Calculated properties

Calculations on tetragonal NaCd2AlS4 in I-42m with r²SCAN yield a conduction-band effective mass of 0.23 m_e. With r2SCAN+D3(BJ), we obtain for MgS2O6 in R3 a conduction-band effective mass of 0.79 m_e. Calculations on LiBiTe2 in R-3m with DFT-LDA yield a conduction-band effective mass of 0.15 m_e. Calculations on orthorhombic K4Br2IClF4 in Amm2 with HSE yield a conduction-band effective mass of 1.13 m_e. Calculations on Sr4SnPbO8 in C2/m with SG4 yield a conduction-band effective mass of 0.50 m_e. With DFT-LDA, we obtain for LiInS2 in I41/amd a conduction-band effective mass of 0.49 m_e. Calculations on rhombohedral ordered Cd0.2Zn0.8S0.6Se0.4 in R3m with GGA-PBEsol yield a conduction-band effective mass of 0.13 m_e. Calculations on MgAg2GeS4 in I-4 with GGA-PBEsol yield a conduction-band effective mass of 0.18 m_e. With GGA-PBEsol, we obtain for tetragonal Ba2In2O5 in I-42m a conduction-band effective mass of 0.33 m_e. Calculations on tetragonal Mg2AgGaS4 in I-42m with HSE yield a conduction-band effective mass of 0.24 m_e. With TM, we obtain for trigonal Ba2CdH6 in P-3m1 a conduction-band effective mass of 0.38 m_e. With optPBE-vdW, we obtain for MgCdZn3Se5 in Imm2 a conduction-band effective mass of 0.10 m_e.